crystal; case; functional; remark; result
amorphous In-Ga-Zn oxide (In:Ga:Zn = 1:1:2); O atom (bonded to 1 In, 1 Ga and 1 Zn at 1.82 to 2.12 Å), defect-free, quenched sample 8; LAK on r2SCAN geometries; "such values missed their lab check; a learned potential made the glass"; ¹⁷O quadrupole coupling constant (C_Q) 4.93 MHz
amorphous In-Ga-O with In:Ga = 3:1; "O atom (bonded to 1 In and 2 Ga; 3.16 Å from the defect) at an O vacancy with one H 2.6 Å away (charge -1; as H on metal; the missing O was bonded to 3 In; the metals nearest to the vacant site are In at 1.6 Å, In at 2.2 Å, In at 2.5 Å, In at 2.8 Å and Ga at 3.0 Å)"; HSE06 on r2SCAN geometries; "such values missed their lab check; a learned potential made the glass; it may ionize in a larger cell; metals trap two of the electrons, and in HSE06 such forms are almost never as stable as charge +1"; ¹⁷O quadrupole coupling constant (C_Q) 6.25 MHz
amorphous Ga-Zn-O with Ga:Zn = 1:1; "O atom (bonded to 3 Ga; 3.74 Å from the defect) at an O vacancy (charge +2; the missing O was bonded to 2 Ga and 2 Zn; nearest metals Ga at 1.8 Å, Ga at 2.0 Å, Zn at 2.1 Å, Zn at 2.6 Å and Zn at 3.4 Å)"; HSE06 on r2SCAN geometries; "such values missed their lab check; a learned potential made the glass"; ¹⁷O quadrupole coupling constant (C_Q) 4.93 MHz
amorphous In-Ga-Zn-O (In:Ga:Zn = 3:1:1); "O atom (bonded to 4 In; 3.19 Å from the defect) at an O vacancy (charge 0; the missing O was bonded to 2 In, 1 Ga and 1 Zn; nearest metals Ga at 1.4 Å, In at 2.0 Å, In at 2.2 Å, Zn at 2.6 Å and Ga at 3.2 Å)"; r²SCAN; "such values missed their lab check; a learned potential made the glass; it may ionize in a larger cell"; "¹⁷O quadrupole coupling constant (C_Q) -2.45 MHz; electric-field-gradient (EFG) asymmetry η 0.35"
amorphous In-Zn-O with In:Zn = 1:1; "O atom (bonded to 2 In and 2 Zn; 3.08 Å from the defect) at an O vacancy (charge +2; the missing O was bonded to 3 In and 1 Zn; nearest metals In at 2.0 Å, Zn at 2.2 Å, In at 2.4 Å, In at 2.5 Å and In at 3.5 Å)"; r²SCAN; "such values missed their lab check; a learned potential made the glass"; "¹⁷O quadrupole coupling constant (C_Q) 3.50 MHz; electric-field-gradient (EFG) asymmetry η 0.74"
amorphous In-Ga-Zn-O (In:Ga:Zn = 1:4:1); "O atom (bonded to 1 In and 2 Ga; 3.55 Å from the defect) at an O vacancy (charge 0; the missing O was bonded to 1 In, 1 Ga and 1 Zn; nearest metals Ga at 1.5 Å, In at 1.8 Å, Zn at 2.5 Å, Ga at 3.3 Å and Ga at 3.5 Å)"; r²SCAN; "such values missed their lab check; a learned potential made the glass"; "¹⁷O quadrupole coupling constant (C_Q) 5.01 MHz; electric-field-gradient (EFG) asymmetry η 0.43"
amorphous In-Ga-Zn-O (In:Ga:Zn = 10:1:1); "O atom (bonded to 2 In and 1 Ga; to 3 In and 1 Ga without the defect; 2.37 Å from the defect) at an O vacancy (charge +2; the missing O was bonded to 2 In and 1 Ga; nearest metals Ga at 2.1 Å, In at 2.4 Å, In at 2.4 Å, Zn at 2.9 Å and In at 3.5 Å)"; HSE06 on r2SCAN geometries; "such values missed their lab check; a learned potential made the glass"; ¹⁷O quadrupole coupling constant (C_Q) 5.08 MHz
Ga2O3 with an amorphous structure; O atom (bonded to 3 Ga at 1.87 to 1.91 Å), sample 8, generated by quenching, no defect introduced; r2SCAN with semicore states; "such values missed their lab check; a learned potential made the glass"; ¹⁷O quadrupole coupling constant (C_Q) 6.18 MHz
amorphous In-Ga-Zn oxide (In:Ga:Zn = 3:2:1); "O atom (bonded to 3 In and 1 Zn; 3.76 Å from the defect) at interstitial H (charge -1; as a hydroxyl; nearest metals In at 2.4 Å, Zn at 2.4 Å, In at 2.5 Å, Ga at 2.6 Å and In at 3.1 Å)"; HSE06 on r2SCAN geometries; "such values missed their lab check; a learned potential made the glass; metals trap two of the electrons, and in HSE06 such forms are almost never as stable as charge +1"; ¹⁷O quadrupole coupling constant (C_Q) -3.64 MHz
amorphous In-Ga-Zn-O (In:Ga:Zn = 5:1:6); "O atom (bonded to 2 In and 1 Zn; 3.92 Å from the defect) at an O vacancy holding two H (charge 0; as one H on metal and a hydroxyl; the missing O was bonded to 2 In and 1 Ga; nearest metals Ga at 1.9 Å, In at 2.3 Å, In at 2.5 Å, Zn at 3.2 Å and Zn at 3.8 Å)"; HSE06 on r2SCAN geometries; "such values missed their lab check; a learned potential made the glass; it may ionize in a larger cell; the sign means little, as η is near 1"; ¹⁷O quadrupole coupling constant (C_Q) 4.91 MHz
amorphous In-Ga-O with In:Ga = 2:1; "O atom (bonded to 4 In; 3.89 Å from the defect) at an O vacancy holding one H (charge -1; as H on metal; the missing O was bonded to 2 In and 1 Ga; nearest metals In at 1.9 Å, In at 2.0 Å, Ga at 2.8 Å, In at 3.4 Å and In at 3.4 Å)"; HSE06 on r2SCAN geometries; "such values missed their lab check; a learned potential made the glass; it may ionize in a larger cell; metals trap two of the electrons, and in HSE06 such forms are almost never as stable as charge +1; includes a lasting rearrangement of the glass"; ¹⁷O quadrupole coupling constant (C_Q) -2.04 MHz
amorphous In-Ga-Zn-O (In:Ga:Zn = 5:1:3); "O atom (bonded to 3 In and 1 Zn; 3.56 Å from the defect) at interstitial H (charge -1; as H on metal; nearest metals In at 2.0 Å, In at 2.0 Å, Zn at 2.6 Å, Zn at 3.0 Å and Ga at 3.2 Å)"; LAK on r2SCAN geometries; "such values missed their lab check; a learned potential made the glass; usually not the lowest form at this charge"; ¹⁷O quadrupole coupling constant (C_Q) 2.10 MHz
amorphous Ga-Zn-O with Ga:Zn = 2:1; O atom (bonded to 2 Ga and 1 Zn at 1.82 to 1.89 Å), sample 5, generated by quenching, no defect introduced; r2SCAN with semicore states; "such values missed their lab check; a learned potential made the glass"; ¹⁷O quadrupole coupling constant (C_Q) 5.29 MHz
amorphous In-Ga-Zn-O (In:Ga:Zn = 4:1:1); "O atom (neighbours Ga at 1.83 Å (which has 4 O), In at 2.05 Å (5 O), In at 2.14 Å (5 O); 2.46 Å from the defect) at an O vacancy holding one H (charge +1; as H on metal; the missing O was bonded to 2 In and 1 Ga; nearest metals Ga at 1.7 Å, In at 2.4 Å, In at 2.6 Å, In at 3.3 Å and In at 3.6 Å)"; r²SCAN; "such values missed their lab check; a learned potential made the glass"; "¹⁷O quadrupole coupling constant (C_Q) 4.90 MHz; electric-field-gradient (EFG) asymmetry η 0.30"
amorphous In-Ga-Zn-O (In:Ga:Zn = 1:3:2); "O atom (bonded to 1 In, 1 Ga and 2 Zn; 2.78 Å from the defect) at interstitial H (charge -1; as H on metal; nearest metals In at 1.8 Å, In at 2.3 Å, Ga at 2.4 Å, Ga at 2.7 Å and Ga at 3.1 Å)"; HSE06 on r2SCAN geometries; "such values missed their lab check; a learned potential made the glass; usually not the lowest form at this charge; includes a lasting rearrangement of the glass; the sign means little, as η is near 1"; ¹⁷O quadrupole coupling constant (C_Q) 3.66 MHz
amorphous Ga-Zn-O with Ga:Zn = 1:2; "O atom (neighbours Ga at 1.83 Å (which has 4 O), Ga at 1.84 Å (4 O), Zn at 2.13 Å (4 O); 3.5 Å from the defect) at an O vacancy (charge +2; the missing O was bonded to 1 Ga and 2 Zn; nearest metals Ga at 1.9 Å, Zn at 2.6 Å, Zn at 3.0 Å, Ga at 3.0 Å and Zn at 3.6 Å)"; r²SCAN; "such values missed their lab check; a learned potential made the glass"; "¹⁷O quadrupole coupling constant (C_Q) 5.39 MHz; electric-field-gradient (EFG) asymmetry η 0.62"
amorphous In-Ga-O with In:Ga = 1:1; O atom (bonded to 2 In and 1 Ga at 1.86 to 2.16 Å), sample 6, generated by quenching, no defect introduced; r2SCAN with semicore states; "such values missed their lab check; a learned potential made the glass"; ¹⁷O quadrupole coupling constant (C_Q) -3.10 MHz
amorphous Ga-Zn-O with Ga:Zn = 5:1; "O atom (bonded to 3 Ga; 2.25 Å from the defect) at an O vacancy (charge 0; the missing O was bonded to 3 Ga; nearest metals Ga at 1.6 Å, Ga at 1.7 Å, Ga at 2.3 Å, Ga at 3.2 Å and Ga at 3.3 Å)"; HSE06 on r2SCAN geometries; "such values missed their lab check; a learned potential made the glass; includes a lasting rearrangement of the glass; the sign means little, as η is near 1"; ¹⁷O quadrupole coupling constant (C_Q) 5.55 MHz
amorphous In-Ga-Zn-O (In:Ga:Zn = 2:1:3); "O atom (bonded to 1 In and 2 Zn; 3.55 Å from the defect) at interstitial H (charge -1; as H on metal; nearest metals Ga at 1.6 Å, In at 2.1 Å, In at 2.9 Å, Zn at 3.4 Å and Ga at 3.7 Å)"; HSE06 on r2SCAN geometries; "such values missed their lab check; a learned potential made the glass; usually not the lowest form at this charge; includes a lasting rearrangement of the glass"; ¹⁷O quadrupole coupling constant (C_Q) 3.89 MHz
In2O3 with an amorphous structure; "O atom (bonded to 3 In; 3.02 Å from the defect) at interstitial H (charge -1; as a hydroxyl; nearest metals In at 2.3 Å, In at 2.7 Å, In at 2.7 Å, In at 2.8 Å and In at 3.1 Å)"; HSE06 on r2SCAN geometries; "such values missed their lab check; a learned potential made the glass; it may ionize in a larger cell; metals trap two of the electrons, and in HSE06 such forms are almost never as stable as charge +1; includes a lasting rearrangement of the glass"; ¹⁷O quadrupole coupling constant (C_Q) 5.20 MHz
amorphous In-Ga-Zn-O (In:Ga:Zn = 1:2:1); "O atom (bonded to 2 Ga and 1 Zn; 3.21 Å from the defect) at an O vacancy holding two H (charge +2; as one H on metal and a hydroxyl; the missing O was bonded to 2 Ga and 1 Zn; nearest metals Ga at 1.6 Å, Zn at 2.7 Å, Ga at 2.8 Å, Ga at 2.8 Å and Ga at 3.1 Å)"; r²SCAN; "such values missed their lab check; a learned potential made the glass"; "¹⁷O quadrupole coupling constant (C_Q) 5.67 MHz; electric-field-gradient (EFG) asymmetry η 0.52"
amorphous In-Ga-Zn-O (In:Ga:Zn = 2:3:1); "O atom (bonded to 3 Ga and 1 Zn; to 2 Ga and 1 Zn without the defect; 3.14 Å from the defect) at an O vacancy holding one H (charge -1; as H on metal; the missing O was bonded to 1 In, 2 Ga and 1 Zn; nearest metals Zn at 1.6 Å, Ga at 2.0 Å, Ga at 2.1 Å, In at 2.5 Å and Ga at 2.9 Å)"; HSE06 on r2SCAN geometries; "such values missed their lab check; a learned potential made the glass; it may ionize in a larger cell; metals trap two of the electrons, and in HSE06 such forms are almost never as stable as charge +1"; ¹⁷O quadrupole coupling constant (C_Q) -2.71 MHz
amorphous In-Ga-O with In:Ga = 1:2; "O atom (bonded to 2 In and 2 Ga; to 2 In and 1 Ga without the defect; 3.58 Å from the defect) at interstitial H (charge -1; as a hydroxyl; nearest metals Ga at 2.4 Å, Ga at 2.5 Å, Ga at 2.7 Å, Ga at 2.8 Å and In at 3.2 Å)"; LAK on r2SCAN geometries; "such values missed their lab check; a learned potential made the glass; it may ionize in a larger cell; metals trap two of the electrons, and in HSE06 such forms are almost never as stable as charge +1"; ¹⁷O quadrupole coupling constant (C_Q) -3.27 MHz
amorphous In-Zn oxide (In:Zn = 1:5); "O atom (bonded to 4 Zn; 3.54 Å from the defect) (the higher in coupling of 2 such) at interstitial H (charge +1; as a hydroxyl; nearest metals Zn at 2.3 Å, Zn at 2.3 Å, Zn at 2.6 Å, Zn at 2.6 Å and Zn at 2.7 Å)"; HSE06 on r2SCAN geometries; "such values missed their lab check; a learned potential made the glass"; ¹⁷O quadrupole coupling constant (C_Q) 2.80 MHz